r²SCAN gives LuNiAs (space group P6₃/mmc, No. 194) a bulk elastic modulus of 124 GPa. r²SCAN predicts that KNi2SbTe2 (space group P63/mmc) has a formation enthalpy of -0.5 eV/atom. GGA-PBE gives MgCo₂ (space group Fd3̄m, No. 227) a magnetization M of 1.0 μB per atom. GGA-PBE predicts that MgTi₁₀H₈ (space group I4/mmm, No. 139) has an average volume per atom of 11 Å³ per atom. r²SCAN gives RbCo2F7 (space group P4/mbm) a maximum on-site magnetic moment of 3.02 Bohr magnetons and a μ_0M_s of 0.00 T. HSEsol gives Bi₂Cl (space group Pnma, No. 62) a magnetization M of 0.0 μB per atom. r2SCAN+rVV10 predicts that In₂Ta₃Cl₉ (space group C2/m, No. 12) has a calculated bandgap energy of 1.3 eV. r²SCAN predicts that Ni₅Ga₃ (space group Pmm2, No. 25) has a bulk elastic modulus of 189 GPa.